Calculated properties

compound & case & functional & result \\
\hline
fourth intermediate in the aqueous cleavage of the Ge-O bond of Ge(OH)3-OSiH3 (a cluster model of SiGe's oxide) by oxalic acid & 3 further explicit waters, etchant at 1 mol/L, associative path; at this point: adduct & B3LYP-D4/C-PCM & d(Ge–O) for the bond to the leaving group 1.812 angstrom \\
the first transition state in the aqueous cleavage of the Ge-O bond of GeH2(SiH3)-OH (a cluster model of SiGe) by water & 3 further explicit waters, in pure water, associative path; at this point: Ge-O forms and 2 H transfers & B3LYP-D4/C-PCM & d(Ge–O) for the bond to the leaving group 2.097 angstrom; imaginary frequency (absolute value) 330 cm-1; incipient Ge–O bond length 2.238 angstrom; angle between the forming bond and the leaving-group bond 173 deg \\
TS1 structure for attack of H$_{3}$PO$_{4}$ on Ge(OH)$_{3}$-OGe(OH)$_{3}$ (a molecular model of GeO$_{2}$) leading to Ge–O cleavage in water & 4 further explicit waters, etchant at 1 mol/L, associative path; at this point: Ge-O forms & B3LYP-D4/C-PCM & d(Ge–O) for the bond to the leaving group 1.804 angstrom; imaginary frequency (absolute value) 85 cm-1; incipient Ge–O bond length 2.347 angstrom; angle between the forming bond and the leaving-group bond 83 deg \\
second activated complex formed when an aqueous OH⁻ ion cleaves the germanium–oxygen bond of the GeO$_{2}$ model compound Ge(OH)$_{3}$-OGe(OH)$_{3}$ & no further explicit waters, etchant at 1 mol/L, associative path; at this point: Ge-O breaks & B3LYP-D4/C-PCM & d(Ge–O) for the bond to the leaving group 2.573 angstrom; imaginary frequency (absolute value) 94 cm-1 \\